Calculated properties

Task: estimate the r²SCAN result for tetragonal Ta4WMn5 (P4/mmm).
Answer: Drude plasma frequency 4.07 eV, Fermi-surface rms average of v_F 5.70 ×10⁵ m/s, ρ·λ 17.4 ×10⁻¹⁶ Ω m², minimum unscreened plasma frequency 3.25 eV, maximum plasma frequency 4.42 eV and best-axis ρλ 14.6 ×10⁻¹⁶ Ω m²

Task: estimate the r²SCAN result for tetragonal GdCr2Si2 (I4/mmm).
Answer: Drude plasma frequency 3.11 eV, Fermi-surface rms average of v_F 3.64 ×10⁵ m/s, ρ·λ 20.1 ×10⁻¹⁶ Ω m², minimum unscreened plasma frequency 2.74 eV, maximum plasma frequency 3.28 eV and best-axis ρλ 18.7 ×10⁻¹⁶ Ω m²

Task: estimate the r²SCAN result for orthorhombic LaHf2CuP4 (Cmcm).
Answer: Drude plasma frequency 1.77 eV, Fermi-surface rms average of v_F 4.04 ×10⁵ m/s, ρ·λ 66.9 ×10⁻¹⁶ Ω m², minimum unscreened plasma frequency 1.67 eV, maximum plasma frequency 1.95 eV and best-axis ρλ 52.8 ×10⁻¹⁶ Ω m²

Task: estimate the r²SCAN result for orthorhombic YRhGa4 (Pmma).
Answer: Drude plasma frequency 2.98 eV, Fermi-surface rms average of v_F 4.34 ×10⁵ m/s, ρ·λ 29.5 ×10⁻¹⁶ Ω m², minimum unscreened plasma frequency 2.71 eV, maximum plasma frequency 3.16 eV and best-axis ρλ 23.9 ×10⁻¹⁶ Ω m²

Task: estimate the r²SCAN+rVV10 result for monoclinic SrSn6Bi2 (C2/m).
Answer: Drude plasma frequency 3.76 eV, Fermi-surface rms average of v_F 7.13 ×10⁵ m/s, ρ·λ 27.4 ×10⁻¹⁶ Ω m², minimum unscreened plasma frequency 2.31 eV, maximum plasma frequency 4.62 eV and best-axis ρλ 19.4 ×10⁻¹⁶ Ω m²

Q: What does r²SCAN give for hexagonal Mg3Ir3Ga2B (P-62m)?
A: The Drude plasma frequency is 3.11 eV, the Fermi-surface rms average of v_F is 3.88 ×10⁵ m/s, the ρ·λ is 21.0 ×10⁻¹⁶ Ω m², the minimum unscreened plasma frequency is 2.18 eV, the maximum plasma frequency is 4.43 eV and the best-axis ρλ is 10.7 ×10⁻¹⁶ Ω m².

Q: What does r²SCAN give for ScRuRhSb (F-43m)?
A: The Drude plasma frequency is 3.28 eV, the Fermi-surface rms average of v_F is 4.19 ×10⁵ m/s, the ρ·λ is 20.0 ×10⁻¹⁶ Ω m² and the spin polarization P of the electric current is 96 %.

Task: estimate the r²SCAN result for Sr2Ag3Sn2 (C2/m).
Answer: Drude plasma frequency 3.67 eV, Fermi-surface rms average of v_F 7.60 ×10⁵ m/s, ρ·λ 29.5 ×10⁻¹⁶ Ω m², minimum unscreened plasma frequency 2.38 eV, maximum plasma frequency 4.46 eV and best-axis ρλ 19.7 ×10⁻¹⁶ Ω m²

Q: What does r²SCAN give for tetragonal YZn4Ga3 (P4/mmm)?
A: The Drude plasma frequency is 5.73 eV, the Fermi-surface rms average of v_F is 10.2 ×10⁵ m/s, the ρ·λ is 16.0 ×10⁻¹⁶ Ω m², the minimum unscreened plasma frequency is 4.50 eV, the maximum plasma frequency is 6.25 eV and the best-axis ρλ is 13.7 ×10⁻¹⁶ Ω m².

Task: estimate the r²SCAN result for La2YAu (P4mm).
Answer: Drude plasma frequency 2.96 eV, Fermi-surface rms average of v_F 3.40 ×10⁵ m/s, ρ·λ 20.7 ×10⁻¹⁶ Ω m², minimum unscreened plasma frequency 1.00 eV, maximum plasma frequency 3.56 eV and best-axis ρλ 14.6 ×10⁻¹⁶ Ω m²

Task: estimate the r²SCAN result for Pd3AuBi2Sb6 (R-3).
Answer: Drude plasma frequency 3.30 eV, Fermi-surface rms average of v_F 5.54 ×10⁵ m/s, ρ·λ 26.3 ×10⁻¹⁶ Ω m², minimum unscreened plasma frequency 3.26 eV, maximum plasma frequency 3.32 eV and best-axis ρλ 25.9 ×10⁻¹⁶ Ω m²

Task: estimate the r²SCAN result for tetragonal MnPt3Zn2 (P4/mmm).
Answer: Drude plasma frequency 4.51 eV, Fermi-surface rms average of v_F 6.85 ×10⁵ m/s, ρ·λ 17.7 ×10⁻¹⁶ Ω m², minimum unscreened plasma frequency 4.05 eV, maximum plasma frequency 5.32 eV and best-axis ρλ 13.4 ×10⁻¹⁶ Ω m²

Task: estimate the r²SCAN result for monoclinic Sr2AuZn2 (C2/m).
Answer: Drude plasma frequency 3.26 eV, Fermi-surface rms average of v_F 4.45 ×10⁵ m/s, ρ·λ 23.0 ×10⁻¹⁶ Ω m², minimum unscreened plasma frequency 2.41 eV, maximum plasma frequency 3.82 eV and best-axis ρλ 16.8 ×10⁻¹⁶ Ω m²

Task: estimate the r²SCAN result for monoclinic Ni3Ge4 (C2/m).
Answer: Drude plasma frequency 4.60 eV, Fermi-surface rms average of v_F 5.21 ×10⁵ m/s, ρ·λ 13.4 ×10⁻¹⁶ Ω m², minimum unscreened plasma frequency 3.33 eV, maximum plasma frequency 5.52 eV and best-axis ρλ 9.72 ×10⁻¹⁶ Ω m²

Q: What does r²SCAN give for monoclinic Pd8Si2Te (C2/m)?
A: The Drude plasma frequency is 4.48 eV, the Fermi-surface rms average of v_F is 6.11 ×10⁵ m/s, the ρ·λ is 15.7 ×10⁻¹⁶ Ω m², the minimum unscreened plasma frequency is 3.74 eV, the maximum plasma frequency is 4.88 eV and the best-axis ρλ is 14.2 ×10⁻¹⁶ Ω m².

Q: What does r²SCAN+U give for tetragonal MnAlO4 (I41md)?
A: The Drude plasma frequency is 0.97 eV, the Fermi-surface rms average of v_F is 1.11 ×10⁵ m/s, the ρ·λ is 65.0 ×10⁻¹⁶ Ω m², the minimum unscreened plasma frequency is 0.88 eV, the maximum plasma frequency is 1.02 eV and the best-axis ρλ is 60.6 ×10⁻¹⁶ Ω m².

Q: What does r²SCAN give for Na4Ce3SnS8 (R-3m)?
A: The Drude plasma frequency is 0.27 eV, the Fermi-surface rms average of v_F is 0.21 ×10⁵ m/s, the ρ·λ is 277 ×10⁻¹⁶ Ω m², the minimum unscreened plasma frequency is 0.13 eV, the maximum plasma frequency is 0.32 eV and the best-axis ρλ is 195 ×10⁻¹⁶ Ω m².

Task: estimate the r²SCAN result for cubic CaSc3Fe (Pm-3m).
Answer: Drude plasma frequency 3.09 eV, Fermi-surface rms average of v_F 3.53 ×10⁵ m/s, ρ·λ 18.7 ×10⁻¹⁶ Ω m² and spin polarization P of the electric current 25 %

Q: What does r²SCAN give for rhombohedral La2MgIrO6 (R-3)?
A: The Drude plasma frequency is 0.49 eV, the Fermi-surface rms average of v_F is 0.87 ×10⁵ m/s, the ρ·λ is 191 ×10⁻¹⁶ Ω m², the minimum unscreened plasma frequency is 0.47 eV, the maximum plasma frequency is 0.52 eV and the best-axis ρλ is 171 ×10⁻¹⁶ Ω m².

Task: estimate the r²SCAN result for SrCa6Mg5 (Cmmm).
Answer: Drude plasma frequency 3.18 eV, Fermi-surface rms average of v_F 4.07 ×10⁵ m/s, ρ·λ 21.7 ×10⁻¹⁶ Ω m², minimum unscreened plasma frequency 2.84 eV, maximum plasma frequency 3.74 eV and best-axis ρλ 17.3 ×10⁻¹⁶ Ω m²

Task: estimate the r²SCAN result for Zr2Se (P4/nmm).
Answer: Drude plasma frequency 3.19 eV, Fermi-surface rms average of v_F 4.21 ×10⁵ m/s, ρ·λ 22.0 ×10⁻¹⁶ Ω m², minimum unscreened plasma frequency 1.77 eV, maximum plasma frequency 3.70 eV and best-axis ρλ 16.5 ×10⁻¹⁶ Ω m²

Q: What does r²SCAN give for Ti6CoZn5 (Immm)?
A: The Drude plasma frequency is 1.60 eV, the Fermi-surface rms average of v_F is 1.93 ×10⁵ m/s, the ρ·λ is 40.1 ×10⁻¹⁶ Ω m², the minimum unscreened plasma frequency is 1.40 eV, the maximum plasma frequency is 1.88 eV and the best-axis ρλ is 30.8 ×10⁻¹⁶ Ω m².

Task: estimate the r²SCAN result for tetragonal ScCoRuSi2 (I-4m2).
Answer: Drude plasma frequency 4.80 eV, Fermi-surface rms average of v_F 5.88 ×10⁵ m/s, ρ·λ 12.7 ×10⁻¹⁶ Ω m², minimum unscreened plasma frequency 4.16 eV, maximum plasma frequency 5.86 eV and best-axis ρλ 8.79 ×10⁻¹⁶ Ω m²

Task: estimate the r²SCAN result for Ni2VS4 (Imma).
Answer: Drude plasma frequency 1.63 eV, Fermi-surface rms average of v_F 2.35 ×10⁵ m/s, ρ·λ 48.9 ×10⁻¹⁶ Ω m², minimum unscreened plasma frequency 1.38 eV, maximum plasma frequency 1.80 eV and best-axis ρλ 41.1 ×10⁻¹⁶ Ω m²

Task: estimate the r²SCAN+rVV10 result for rhombohedral Ti3TaTe8 (R-3m).
Answer: Drude plasma frequency 2.39 eV, Fermi-surface rms average of v_F 3.89 ×10⁵ m/s, ρ·λ 36.2 ×10⁻¹⁶ Ω m², minimum unscreened plasma frequency 0.87 eV, maximum plasma frequency 2.86 eV and best-axis ρλ 25.6 ×10⁻¹⁶ Ω m²

Q: What does r²SCAN give for tetragonal BaCa2Ga2 (I4/mmm)?
A: The Drude plasma frequency is 2.57 eV, the Fermi-surface rms average of v_F is 3.09 ×10⁵ m/s, the ρ·λ is 25.0 ×10⁻¹⁶ Ω m², the minimum unscreened plasma frequency is 2.22 eV, the maximum plasma frequency is 3.16 eV and the best-axis ρλ is 17.0 ×10⁻¹⁶ Ω m².

Q: What does r²SCAN give for Ba3Au3Ga (C2/m)?
A: The Drude plasma frequency is 2.28 eV, the Fermi-surface rms average of v_F is 3.20 ×10⁵ m/s, the ρ·λ is 32.7 ×10⁻¹⁶ Ω m², the minimum unscreened plasma frequency is 1.76 eV, the maximum plasma frequency is 2.57 eV and the best-axis ρλ is 26.7 ×10⁻¹⁶ Ω m².

Q: What does r²SCAN give for tetragonal CeFe4B4 (P42/n)?
A: The Drude plasma frequency is 1.17 eV, the Fermi-surface rms average of v_F is 0.73 ×10⁵ m/s, the ρ·λ is 34.9 ×10⁻¹⁶ Ω m², the minimum unscreened plasma frequency is 0.93 eV, the maximum plasma frequency is 1.55 eV and the best-axis ρλ is 26.0 ×10⁻¹⁶ Ω m².

Task: estimate the r²SCAN result for Mg6IrCu5 (Cmmm).
Answer: Drude plasma frequency 6.32 eV, Fermi-surface rms average of v_F 8.10 ×10⁵ m/s, ρ·λ 10.4 ×10⁻¹⁶ Ω m², minimum unscreened plasma frequency 6.06 eV, maximum plasma frequency 6.53 eV and best-axis ρλ 9.94 ×10⁻¹⁶ Ω m²

Q: What does r²SCAN give for Y2NiRuGa4 (Amm2)?
A: The Drude plasma frequency is 3.53 eV, the Fermi-surface rms average of v_F is 3.46 ×10⁵ m/s, the ρ·λ is 15.0 ×10⁻¹⁶ Ω m², the minimum unscreened plasma frequency is 2.42 eV, the maximum plasma frequency is 4.50 eV and the best-axis ρλ is 10.1 ×10⁻¹⁶ Ω m².

Task: estimate the r²SCAN result for tetragonal La2YAg2 (P4/mbm).
Answer: Drude plasma frequency 2.47 eV, Fermi-surface rms average of v_F 2.41 ×10⁵ m/s, ρ·λ 21.1 ×10⁻¹⁶ Ω m², minimum unscreened plasma frequency 2.45 eV, maximum plasma frequency 2.52 eV and best-axis ρλ 19.4 ×10⁻¹⁶ Ω m²

Q: What does r²SCAN give for cubic Yb2TcH6 (Fm-3m)?
A: The Drude plasma frequency is 0.25 eV, the Fermi-surface rms average of v_F is 0.11 ×10⁵ m/s and the ρ·λ is 102 ×10⁻¹⁶ Ω m².